Compound, Space group, System, Method, Remark, Result
Pt, Fm-3m, Y on Pt's site at the intrinsic stacking fault on (111), RPBE on r²SCAN geometries, not checked against measurements, segregation energy at the site closest to the fault plane (negative = bound) -0.244 eV
single Hf-for-Cu substitution 1.0 Å under the terminating Al plane of θ-CuAl2(001), -, -, RPBE on rescaled rev-vdW-DF2 geometries, "the same calculation in rev-vdW-DF2 missed its lab check on pure metals; a whole plane shifted sideways, so it may depend on the slab's size; reference state: a host atom moved far off its site; reference state: metastable, as a structure with a displaced host atom lies lower", "impurity segregation energy, E(this site) − E(same site type 3.5 Å deep) -0.76 eV"
Cu, "Fm-3m, #225", "Co solute atom at an Cu lattice site, coherent TB on (111),", RPBE on r²SCAN geometries, not checked against measurements, "segregation energy at the site closest to the fault plane (negative = bound) 0.049 eV; ΔE_seg (most favorable site near the fault, negative = segregation favored) -0.002 eV"
GaN, P63mc, "Al on Ga's site at the inversion domain boundary of the type IDB* on (10-10), charge 0", PBEsol on r²SCAN geometries, not checked against measurements, "segregation energy at the site closest to the fault plane (negative = bound) -0.032 eV; ΔE_seg (most favorable site near the fault, negative = segregation favored) -0.052 eV"
TiN, "Fm-3m, #225", Cu substituting for Ti at the unstable stacking fault for 1/2[1-10] slip on (110), r2SCAN, not checked against measurements, segregation energy at the site closest to the fault plane (negative = bound) -0.806 eV
Rh, Fm-3m, Be on Rh's site at the top of the slip by 1/6[11-2] on (111), RPBE on r²SCAN geometries, not checked against measurements, segregation energy at the site closest to the fault plane (negative = bound) -0.081 eV
W, "Im-3m, #229", "Au solute atom at an W lattice site, coherent TB on (112),", r2SCAN, not checked against measurements, "segregation energy at the site closest to the fault plane (negative = bound) -0.496 eV; ΔE_seg (most favorable site near the fault, negative = segregation favored) -0.789 eV"
C, "Fd-3m, #227", "interstitial helium at an intrinsic stacking fault on the (111) plane, net charge 0 e", r²SCAN (VASP), not checked against measurements, segregation energy at the lowest-energy site in the fault (negative = bound) -1.460 eV